Computed values

orange HgI₂ (space group I4₁/amd, tetragonal), nanosheet, 2 layers
functional: r²SCAN+D3(BJ)
m_e*: 0.35 m₀

AgCu3 (space group R-3m), (11-20) surface, 6.6 Å film
functional: PET-OMat-S (machine-learned potential)
surface energy γ: 1.21 J/m²

(100)-oriented CsKPdH₄ surface (space group I4̄m2, tetragonal), 6.1 Å film
functional: DFT (PBEsol)
calculated energy band gap: 2.99 eV

ScPtPd₂ (space group P4/mmm, tetragonal), neutral vacancy on the Sc sublattice (VSc), 32-atom cell, from the pure elements
functional: DFT (PBEsol)
formation enthalpy: 5.34 eV

Ni₃Sb (space group Pm3̄n, cubic), Bi substitutional on Sb (BiSb), 1 in 8
functional: AM05
DOS near E_F (about ±0.4 eV): 1.182 states/eV per atom

Fr₂WF₆ (space group Fm3̄m, cubic)
functional: DFT (r2SCAN)
lattice constant a: 9.270 Å

(100)-oriented Zr₂Rh₂Au surface (space group P4/mbm, tetragonal), 7.3 Å film
functional: hybrid DFT (HSE06)
remark: doubtful: the cells may differ in a second way, such as a distortion that only some of them made, so their differences needn't come from the stated change
workfunction: 3.83 eV

Sr₃Pt₇Zn₂ (space group C2/m, monoclinic), neutral Pt-on-Zn antisite (PtZn), 48-atom cell
functional: r²SCAN+SOC
DOS near E_F (about ±0.4 eV): 0.469 states/eV per atom

MgZn2Al2 (space group I4/mmm), Ni substituting for Zn, 1 in 10
functional: hybrid DFT (HSE06)
ΔE_sub: -0.86 eV

InGaSe₂ (space group P3m1, trigonal), Bi substitutional on Se (BiSe) (site 4 of 4), 1 in 16
functional: HSE03
calculated largest energy gap near the Fermi level: 0.476 eV
calculated electronic gap between occupied and empty levels: 0.000 eV

4H-ZnS (space group P63mc), Sb substituting for Zn (site 2 of 2), 25% Sb
functional: DFT (r2SCAN)
lattice constant a: 3.758 Å
unit-cell edge length c: 14.02 Å
average distance from the dopant site to its 4 nearest neighbors: 2.791 Å
change in average atomic volume: 9.579 %

ScNi₂Al₃ (space group P6₃/mmc, hexagonal), Zn substitutional on Ni (ZnNi), 1 in 16
functional: AM05
DOS near E_F (about ±0.4 eV): 0.436 states/eV per atom

Ba2CaBiO6 (space group R-3), (11-20) surface, 12.3 Å film
functional: DFT (r2SCAN)
workfunction: 6.16 eV

WSi2C3 (space group Imm2), (100) surface, 9.1 Å film
functional: DFT (r2SCAN)
mean nearest-neighbour distance: 1.865 Å
film thickness (nucleus to nucleus): 7.696 Å
shortest interatomic distance: 1.775 Å

SrMg₂Ti₂O₇ (space group Imm2, orthorhombic), neutral vacancy on the O sublattice (VO) (next to 1 Mg and 2 Ti), 24-atom cell
functional: DD-r²SCANH
remark: doubtful: the moment doesn't fit the electron count, so bands are partly filled on this k-mesh
calculated largest energy gap near the Fermi level: 2.457 eV
calculated electronic gap between occupied and empty levels: 0.000 eV
net spin magnetic moment per cell: 1.5 Bohr magnetons
largest local spin magnetic moment μ_spin: 0.347 Bohr magnetons

Ti₂WMoSe₈ (space group Imm2, orthorhombic), Cl substitutional on Se (ClSe) (site 3 of 4), 1 in 16
functional: r²SCAN+D3(BJ)
ΔE_sub: -1.05 eV

Mg₂Hg₄S₂Te₃Se (space group P1, triclinic)
functional: hybrid DFT (HSE06)
volume: 30.1 Å³ per atom

Nb₃VS₈ (space group Imm2, orthorhombic)
functional: PBEsol+DMFT
calculated energy band gap: 0.00 eV

BaMnFeP₂, (100) slab, about 8 Å thick
functional: DFT (PBEsol)
DOS near E_F (about ±0.2 eV): 0.725 states/eV per atom
spin polarisation in the vicinity of the Fermi level: -47.65 %
largest local spin magnetic moment μ_spin: 2.585 Bohr magnetons

Nb₃VTe₈ (space group R3̄m, rhombohedral), nanosheet, 1 layer
functional: LDA+SOC
remark: not the ground state
DOS near E_F (about ±0.2 eV): 0.716 states/eV per atom
largest local spin magnetic moment μ_spin: 1.323 Bohr magnetons
maximum absolute m_orb over all atomic sites: 0.022 Bohr magnetons

Sc₄RuIr₃ (space group I4/mmm, tetragonal)
functional: DFT (r2SCAN)
DOS near E_F (about ±0.4 eV): 0.285 states/eV per atom

NbCo2 (space group Cmcm)
functional: DFT (r2SCAN)
calculated energy band gap: 0.00 eV
experiment: NbCo2 (MgCu2 type, Fd-3m): band gap = 0 eV (a metal, no gap)

Ru4CuAl5, (110) film, about 9 Å thick ({310} on the underlying cubic axes), with Ir for the outermost Ru
functional: BEEF-vdW
DOS near E_F (about ±0.2 eV): 0.552 states/eV per atom

Ag₂Te₃Mo₃O₁₆ (space group C2, monoclinic), neutral vacancy on the O sublattice (VO) (site 6 of 8), 24-atom cell, from the pure elements
functional: DFT (PBEsol)
formation enthalpy: 2.94 eV